gas-phase dissociative ionization e⁻ + Hf(vinyl)4 → Hf(vinyl)3 + C2H3⁺ + 2 e⁻ / r²SCAN-D4//ωB97X-D3(BJ) (remark: not checked against measurements) / thermochemical onset at 0 K 12.21 eV
CF₂CFCF₂ + F⁻ channel of DEA to gaseous C₃F₆, parent molecule: hexafluoropropene / r²SCAN-D4//ωB97X-D3(BJ) (remark: not checked against measurements) / thermochemical onset at 0 K 1.53 eV
gas-phase dissociative ionization e⁻ + SiH(OMe) → Si(OMe)⁺ + H + 2 e⁻ / ωB97M-V//ωB97X-D3(BJ) (remark: not checked against measurements) / thermochemical onset at 0 K 9.25 eV
gas-phase dissociative electron attachment e⁻ + MeSH → CH3 + SH⁻, parent molecule: methanethiol / PBE0-D3(BJ)//ωB97X-D3(BJ) (remark: not checked against measurements) / thermochemical onset at 0 K 0.92 eV
gas-phase dissociative ionization e⁻ + CNMe → NMe⁺ (rearranged) + C + 2 e⁻, parent molecule: methyl isocyanide / CCSD(T)//ωB97X-D3(BJ) / thermochemical onset at 0 K 16.30 eV
gas-phase dissociative ionization e⁻ + CH2=NH → CH2 + NH⁺ + 2 e⁻, parent molecule: methanimine / r²SCAN-D4//ωB97X-D3(BJ) (remark: a ground state's spin is unsure) / thermochemical onset at 0 K 19.94 eV
dissociative electron capture by gaseous InCl₂(NC₄H₈) to give InCl(NC₄H₈)⁻ and atomic chlorine, ligand: pyrrolidino / PBE0-D3(BJ)//ωB97X-D3(BJ) (remark: not checked against measurements) / thermochemical onset at 0 K 1.19 eV
gas-phase dissociative ionization e⁻ + GaMe2(NC4H8) → GaMe2⁺ + NC4H8 + 2 e⁻, ligand: pyrrolidino / B2GP-PLYP-D3(BJ)//ωB97X-D3(BJ) (remark: not checked against measurements) / thermochemical onset at 0 K 9.32 eV
reaction RuI(CO)(g) + e⁻ → RuI⁻(g) + CO(g) / r²SCAN-D4//ωB97X-D3(BJ) (remark: not checked against measurements; a ground state's spin is unsure) / thermochemical onset at 0 K 0.59 eV
the gas-phase dissociative ionization e⁻ + MoClBr → MoCl + Br⁺ + 2 e⁻ / r²SCAN-D4//ωB97X-D3(BJ) (remark: not checked against measurements) / thermochemical onset at 0 K 15.20 eV
the gas-phase dissociative ionization e⁻ + HfF2Cl2 → HfFCl2⁺ + F + 2 e⁻ / ωB97M-V//ωB97X-D3(BJ) (remark: not checked against measurements) / thermochemical onset at 0 K 14.74 eV
gas-phase ion-pair formation e⁻ + Cu(dmap) → Cu⁻ + dmap⁺ (rearranged) + e⁻, dmap: 1-dimethylamino-2-propoxo / PBE0-D3(BJ)//ωB97X-D3(BJ) (remark: not checked against measurements) / thermochemical onset at 0 K 6.65 eV
the gas-phase dissociative electron attachment e⁻ + W(CO)5(OH2) → W(CO)5⁻ + H2O / r²SCAN-D4//ωB97X-D3(BJ) (remark: not checked against measurements) / thermochemical onset at 0 K -1.43 eV
gas-phase dissociative ionization e⁻ + CoEt(CO)3 → Co(CO)3⁺ + C2H5 + 2 e⁻ / PBE0-D3(BJ)//ωB97X-D3(BJ) (remark: not checked against measurements; the double hybrid and the other functionals disagree) / thermochemical onset at 0 K 8.86 eV
gas-phase dissociative electron attachment e⁻ + AlCl2(OEt) → AlCl(OEt)⁻ + Cl / B2GP-PLYP-D3(BJ)//ωB97X-D3(BJ) (remark: not checked against measurements) / thermochemical onset at 0 K 3.11 eV
gas-phase ion-pair formation e⁻ + Hf(OMe)4(CO) → Hf(OMe)3(CO)⁺ + OCH3⁻ + e⁻ / ωB97M-V//ωB97X-D3(BJ) (remark: not checked against measurements) / thermochemical onset at 0 K 8.56 eV
the gas-phase dissociative ionization e⁻ + OCH2CF3 → CF3⁺ + HCHO + 2 e⁻, parent molecule: 2,2,2-trifluoroethoxyl radical / ωB97M-V//ωB97X-D3(BJ) (remark: not checked against measurements) / thermochemical onset at 0 K 9.81 eV
MoO₂Br + Cl⁻ channel of DEA to gaseous MoO₂ClBr / CCSD(T)//ωB97X-D3(BJ) (remark: not checked against measurements; some of this molecule's thresholds have a large triples correction) / thermochemical onset at 0 K 0.67 eV
gas-phase dissociative ionization e⁻ + ZnCl(StBu) → Zn(StBu)⁺ + Cl + 2 e⁻ / B2GP-PLYP-D3(BJ)//ωB97X-D3(BJ) (remark: not checked against measurements) / thermochemical onset at 0 K 11.94 eV
dissociative ionization of gaseous SnOCl into SnCl + O⁺ + 2 e⁻ by electron impact / PBE0-D3(BJ)//ωB97X-D3(BJ) (remark: not checked against measurements) / thermochemical onset at 0 K 17.18 eV
gas-phase dissociative ionization e⁻ + TiCp2Me2 → TiCp2Me + CH3⁺ + 2 e⁻ / ωB97M-V//ωB97X-D3(BJ) (remark: not checked against measurements) / thermochemical onset at 0 K 11.38 eV
gas-phase dissociative ionization e⁻ + SiPh(OMe) → Si(OMe) + Ph⁺ + 2 e⁻ / ωB97M-V//ωB97X-D3(BJ) (remark: not checked against measurements) / thermochemical onset at 0 K 11.83 eV
gas-phase dissociative ionization e⁻ + iPrCp → C8H10⁺ (SMILES CC(C)C1=CC=C[C]1) (rearranged) + H + 2 e⁻, parent molecule: isopropylcyclopentadienyl radical / PBE0-D3(BJ)//ωB97X-D3(BJ) (remark: not checked against measurements) / thermochemical onset at 0 K 11.85 eV
dissociative ionization of gaseous WH₂ into WH + H⁺ + 2 e⁻ by electron impact / PBE0-D3(BJ)//ωB97X-D3(BJ) (remark: not checked against measurements) / thermochemical onset at 0 K 16.39 eV
gas-phase ion-pair formation e⁻ + RhCp(CO)(CNMe) → RhCp(CNMe)⁻ + CO⁺ + e⁻, CNMe: methyl isocyanide / r²SCAN-D4//ωB97X-D3(BJ) (remark: not checked against measurements) / thermochemical onset at 0 K 15.17 eV
the gas-phase ion-pair formation e⁻ + CF3CHFCF3 → CF3CHCF3⁺ (rearranged) + F⁻ + e⁻, parent molecule: 1,1,1,2,3,3,3-heptafluoropropane / ωB97M-V//ωB97X-D3(BJ) (remark: not checked against measurements) / thermochemical onset at 0 K 10.59 eV
SiHCl₂ + H⁻ channel of DEA to gaseous SiH₂Cl₂ / r²SCAN-D4//ωB97X-D3(BJ) (remark: not checked against measurements) / thermochemical onset at 0 K 2.99 eV
EI fragmentation of gaseous Rh(O₂CH) to Rh⁺ (Rh(O₂CH) + e⁻ → Rh⁺ + O₂CH + 2e⁻) / PBE0-D3(BJ)//ωB97X-D3(BJ) (remark: not checked against measurements; an atom's spin-orbit lowering may be too small) / thermochemical onset at 0 K 11.04 eV
gas-phase dissociative electron attachment e⁻ + GaMe2(GeH3) → GaMe(GeH3)⁻ + CH3 / CCSD(T)//ωB97X-D3(BJ) (remark: not checked against measurements) / thermochemical onset at 0 K 1.53 eV
the gas-phase ion-pair formation e⁻ + SnF4(AsH3) → SnF3(AsH3)⁺ + F⁻ + e⁻ / PBE0-D3(BJ)//ωB97X-D3(BJ) (remark: not checked against measurements) / thermochemical onset at 0 K 8.98 eV
gas-phase ion-pair formation e⁻ + SnMe2F2 → SnMeF2⁻ + CH3⁺ + e⁻ / r²SCAN-D4//ωB97X-D3(BJ) (remark: not checked against measurements) / thermochemical onset at 0 K 10.07 eV
the gas-phase ion-pair formation e⁻ + Ga(MeCp)Me → Ga(MeCp)⁺ + CH3⁻ + e⁻ / PBE0-D3(BJ)//ωB97X-D3(BJ) (remark: not checked against measurements) / thermochemical onset at 0 K 8.20 eV